With PET-OMat-S (machine-learned potential), we obtain for CoNiSi4 in P4/mmm a ΔHf of -0.43 eV/atom.